First-principles data

## Ti5Se4 (I4/m, #87), lead replacing titanium (7-fold site), 1 out of 15
HSE06 hybrid DFT results
density of electronic states g(E) within roughly 0.4 eV on either side of the Fermi level: 0.441 states/eV per atom

## Sn2AgPdLa (P4/nmm, #129)
r2SCAN+SOC results
density of electronic states g(E) within roughly 0.4 eV on either side of the Fermi level: 0.401 states/eV per atom

## V3Te (Pm-3n), Cr substituting for V, 1 in 24
PBEsol+DMFT results
maximum long-time d-shell magnetic moment in the paramagnetic phase: 0.325 Bohr magnetons
highest instantaneous on-site magnetic moment of the d electrons: 2.076 Bohr magnetons

## Zr2S3 (C2/m, #12)
optB88-vdW results
density of electronic states g(E) within roughly 0.4 eV on either side of the Fermi level: 0.425 states/eV per atom

## L10 NiCo (110) surface (P4/mmm, #123), slab thickness = 5.1 Å
rMGGAC results
remark: doubtful: the run may have ended in a false, metastable or unconverged electronic or spin state
E_vac − EF: 4.7 eV

## Pd4Sr2As3 (100) surface (I-4m2, #119), slab thickness = 6.4 Å
r2SCAN+D3(BJ)-ATM results
remark: doubtful
density of electronic states g(E) within roughly 0.2 eV on either side of the Fermi level: 0.461 states/eV per atom

## PtRu6 (C2/m, #12)
DFT (PBEsol) results
lowest zone-centre optic mode frequency (negative when imaginary): 114.1 1/cm

## MoWS3Se (Imm2, #44), neutral tungsten vacancy, 24-atom simulation cell
DD-RSH-CAM results
calculated widest DOS gap near the Fermi level EF: 0.314 eV
calculated highest occupied to lowest unoccupied eigenvalue gap: 0.314 eV

## Hf3S3Se2Te (R3, #146)
rVV10 results
lowest zone-centre optic mode frequency (negative when imaginary): 53.69 1/cm

## Mo6Ta5Hf (001) surface (Immm, #71), slab thickness = 20.4 Å
HSE06 hybrid DFT results
density of electronic states g(E) within roughly 0.2 eV on either side of the Fermi level: 0.710 states/eV per atom

## As3Se2 (R-3m, #166), phosphorus replacing arsenic (3-fold site), 1 out of 21
r2SCAN+rVV10 results
density of electronic states g(E) within roughly 0.4 eV on either side of the Fermi level: 0.398 states/eV per atom

## BiMnMg14 (P-6m2, #187), neutral manganese-on-magnesium antisite defect (next to 10 Mg and 2 Mn), 32-atom simulation cell, with respect to the elemental phases
HSE06 hybrid DFT results
remark: doubtful: it includes the strain energy of another functional's geometry
defect formation energy: 0.2 eV